Calculated properties

compound	case	method	remark	result
bare (0001) face of ruthenium	reaction [C4H10O3Si]H* + RuO4 → [C4H10O3Si]ORuO2(OH)* at a full inhibitor layer of butyltrihydroxysilane (bound by Si(nBu)(OH)3 → SiC4H11O3* + ½ H2; 5.1 per nm²), 1.57 nm² supercell	r²SCAN+rVV10	not checked against measurements	ETS − E(separated reactants) 0.53 eV; E(adsorbed products) − E(separated reactants) -1.74 eV
bare (110) face of tungsten	reaction C4H9S* + NH3 → BuSH + NH2* at a full inhibitor layer of butanethiol (bound by BuSH → C4H9S* + ½ H2; 6.1 per nm²), 1.48 nm² supercell	optB88-vdW//r²SCAN+rVV10	r2SCAN+rVV10 missed its lab check on layers' densities and losses	ETS − E(separated reactants) 1.23 eV; E(adsorbed products) − E(separated reactants) 0.52 eV; ΔE_rxn (separated reactants → separated products) 1.71 eV; product desorption energy 1.19 eV
bare (111) face of copper	reaction Ru(PhEt)(Et-chd) → Ru(PhEt)* + Et-chd* (Ru(PhEt)(Et-chd) = (1-ethyl-1,4-cyclohexadiene)(ethylbenzene)ruthenium) at a full inhibitor layer of 3-hexyne (bound by hexyne → C6H9* + ½ H2; 2.7 per nm²), 1.48 nm² supercell	r²SCAN+rVV10	not checked against measurements; a surface atom is drawn up, over an unknown barrier; from a constrained structure, not a true saddle	ETS − E(separated reactants) 3.32 eV; activation barrier from the adsorbed state 4.05 eV; inhibitor-induced shift in transition-state energy (inhibited minus uninhibited surface, each at its best site) 3.60 eV
bare TiN(100)	reaction [C6H4N3]* + Mo(CO)6 → [C6H4N3]Mo(CO)5* + CO at a full inhibitor layer of benzotriazole (bound by benzotriazole → C6H4N3* + ½ H2; 5.0 per nm²), less one molecule per cell,, 1.78 nm² cell	r²SCAN+rVV10	not checked against measurements; from a constrained structure, not a true saddle	ETS − E(separated reactants) 3.94 eV; activation barrier from the adsorbed state 4.33 eV
methylated amorphous SiO₂ as a model for SiOCH, with 2.8 Si–CH₃ nm⁻² and 1.4 OH nm⁻²	reaction [C7H18NO2Si]* + Ru(tmm)(CO)3 → [C7H18NO2Si]Ru(tmm)(CO)2* + CO (Ru(tmm)(CO)3 = tricarbonyl(trimethylenemethane)ruthenium) at a full inhibitor layer of (3-aminopropyl)triethoxysilane (bound by APTES + H* → SiC7H18NO2* + C2H6O; 0.7 per nm²), 1.45 nm² supercell	HSE06-D3(BJ)//r²SCAN+rVV10	not checked against measurements; an unconfirmed saddle; one patch of a glass that a learned potential made; the slab may have a lower form	ETS − E(separated reactants) 1.24 eV; activation barrier from the adsorbed state 1.97 eV
amorphous HfO2 with 6.7 OH per nm²	reaction [C4H10O3Si]H* + HfCl4 → [C4H10O3Si]HfCl3* + HCl at a full inhibitor layer of butyltrihydroxysilane (bound by Si(nBu)(OH)3 + OH* → SiC4H11O3* + H2O; 4.2 per nm²), less one molecule per cell,, 1.19 nm² cell	ωB97M-V//r²SCAN+rVV10	not checked against measurements; an unconfirmed saddle; one patch of a glass that a learned potential made; the reference layer relaxed to a lower form	ETS − E(separated reactants) -0.29 eV; activation barrier from the adsorbed state 1.48 eV